A surface O atom (bonded to H and 2 Al, and to Zr of the adsorbate; level with the adsorbate-free surface's top heavy atom) beside the adsorbed product of the step O-H* + O-Zr(C5H5)(NMe2)2* → (O)2Zr(C5H5)(NMe2)* + HNMe2 (earlier: ZrCp(NMe2)3 binds at O-H and loses NMe2 as HNMe2) on hydroxylated α-Al2O3(0001), with 15.3 bridging OH per nm² (coverage 0.73 per nm²) was studied in r²SCAN ΔSCF on r²SCAN+rVV10 geometries (remark: its lab check passed, but had no case like this; the product may have lower forms), where its core-level O 1s binding energy (from the vacuum level of the adsorbate-free surface, calibrated to one measured line) equals 536.15 eV, its core-level O 1s binding-energy shift (relative to the substrate's own line) equals 1.91 eV, its initial-state part of the O 1s shift (relative to the substrate's own line) equals 1.48 eV and its final-state (screening) part of the O 1s shift (relative to the substrate's own line) equals 0.43 eV.

A surface Zr atom (bonded to 6 O, and to O of the adsorbate; 1.2 Å below the adsorbate-free surface's top heavy atom) beside intact adsorbed Hf(MeCp)2Me(OMe) on surface-hydroxylated m-ZrO₂(-111) (4.5 OH_br/nm²) (surface concentration Γ = 0.75 nm⁻²) was studied in r²SCAN ΔSCF on r²SCAN+rVV10 geometries (remark: its lab check passed, but had no case like this; its calibration, in a metal, may not carry over; less sure for a transition metal in a compound), where its core-level Zr 3d5/2 binding energy (from the vacuum level of the adsorbate-free surface, calibrated to one measured line) equals 186.44 eV.

The Ag_Hf defect in ordered Hf₀.₅Zr₀.₅O₂ in Pc (polar orthorhombic phase, Hf and Zr in alternate (001) planes, charge +1, spin 1, about C1 symmetry, nucleus: O with 1 Ag at 2.06 Å, 1 Hf at 2.20 Å and 2 Zr at 2.20 to 2.34 Å, 2.52 Å from the atom with the most spin) was studied in r²SCAN on HSE06 geometries (remark: a lower, rearranged state exists), where its quadrupole coupling eQVzz/h of ¹⁷O equals -5.19 MHz and its net spin on the atom (in its Voronoi cell) equals 0.088 electrons.

Within transition-state theory on HSE06//r²SCAN+rVV10 with r²SCAN+rVV10's prefactor, a single P adatom on bare monoclinic HfO2(-111) (remark: the same calculation in r2SCAN+rVV10 missed its lab check on barriers) is found to have a rate per path of hopping in the easiest direction (25 °C) of 4e-13 s⁻¹, a rate per path of hopping in the easiest direction (100 °C) of 4.4e-08 s⁻¹, a rate per path of hopping in the easiest direction (250 °C) of 0.024 s⁻¹ and a rate per path of hopping in the easiest direction (400 °C) of 37 s⁻¹.

an intermediate of the gas-phase ligand exchange BBr3 + Al(N(CH3)2)3 → BBr2N(CH3)2 + Al(N(CH3)2)2Br (spin singlet, original and newly formed bonds coexisting) was studied in r²SCAN-D4//ωB97X-D3(BJ) (remark: not checked against measurements), where its enthalpy at 298 K relative to the separated reactants equals -168.2 kJ/mol.

Within r2SCAN meta-GGA, Ga on Si's site next to interstitial K in alpha-quartz SiO2 in P3221 (charge 0) (remark: such values missed their lab check) is found to have an initial-state O 1s binding-energy shift from the perfect crystal (one atom 1.5 Å from the defect's centre) of -0.87 eV, an initial-state O 1s binding-energy shift from the perfect crystal (one atom 1.6 Å from the defect's centre) of -0.77 eV, an initial-state O 1s binding-energy shift from the perfect crystal (one atom 2.5 Å from the defect's centre) of -0.93 eV, an initial-state Si 2p binding-energy shift from the perfect crystal (one atom 2.8 Å from the defect's centre) of -0.29 eV, an initial-state Si 2p binding-energy shift from the perfect crystal (one atom 2.9 Å from the defect's centre) of -0.44 eV and an initial-state O 1s binding-energy shift from the perfect crystal (one atom 3.0 Å from the defect's centre) of 0.11 eV.

In on Si's site near the interface of pseudomorphic Si0.75Ge0.25 on Si(001) (2.0 Å deep on the Si side of interface 1, 4 Si bonds at the site) was studied in HISS (remark: one site in one model; shallow levels aren't counted), where its stable charge across the gap of Si0.75Ge0.25 equals -1 e.

the gas-phase ligand exchange HfF4 + SiH2I2 → HfF3I + SiH2FI was studied in CCSD(T)//ωB97X-D3(BJ) (remark: not checked against measurements), where its reaction enthalpy at 298 K equals -18.6 kJ/mol.

Within rev-vdW-DF2, the band of the antisymmetric deformation of SiH3 bonded to O (the lower in wavenumber of 2 such; one mode per cell) at the reacting site before the step O-SiH3* + H2O → O-SiH2(OH)* + H2 (earlier: SiH3(NiPr2) binds at O-H and loses NiPr2 as HNiPr2) on OH-terminated amorphous InGaZnO₄ (6.9 OH nm⁻²) (1.2 nm² per periodic cell) (remark: such values missed their lab check in r2SCAN+rVV10; one small patch, and a learned potential made the glass) is found to have a harmonic wavenumber of 910 cm-1.

Within PBEsol (partly with r²SCAN force constants) + T-matrix and Boltzmann transport, the Ti_Mg defect in magnesia (MgO) (1 × 10²⁰ cm⁻³ defects in the +1 charge state, 1 unpaired electron each, excluding scattering by free carriers) (remark: the same calculation in r2SCAN missed its lab check on dopants that give free carriers; the defect's scattering is probably a little low; leaves out scattering by the defect's spin or reorientation; sensitive to a small gap between the defect's levels) is found to have a lattice thermal conductivity at 300 K (with only the defect's force-constant change) of 50.1 W/(m K).

The (W_In–Oᵢ) defect complex in bixbyite indium sesquioxide in Ia-3 (charge +1, C1 symmetry, local vibrational mode: the 2nd highest of 5) was studied in RPBE at r²SCAN's lattice (remark: its lab check passed, but had no case like this), where its harmonic wavenumber equals 726 cm-1.

The reaction N-TiF3* + NH3 → N-TiF2(NH2)* + HF (co-reactant's ligand exchange; following N-H* + TiF4 → N-TiF3* + HF; the grafted Ti is bonded to one N of the surface) on TiN(111) surface with every next-layer N site occupied by NH (in-plane supercell area 0.93 nm²) was studied in transition-state theory on r²SCAN+rVV10 (remark: this method missed its lab check on barriers; the products lie above the transition state), where its log10 of the rate of crossing the barrier in s⁻¹ (from the gas at 1 Torr, per free site, 100 °C) equals -8.4, its log10 of the rate of crossing the barrier in s⁻¹ (from the gas at 1 Torr, per free site, 200 °C) equals -6.2, its log10 of the rate of crossing the barrier in s⁻¹ (from the gas at 1 Torr, per free site, 300 °C) equals -4.8, its log10 of the rate of crossing the barrier in s⁻¹ (from the gas at 1 Torr, per free site, 400 °C) equals -3.8, its log10 of the rate constant of crossing the barrier in s⁻¹ (from the adsorbed state, 100 °C) equals -3.5 and its log10 of the rate constant of crossing the barrier in s⁻¹ (from the adsorbed state, 200 °C) equals 0.0.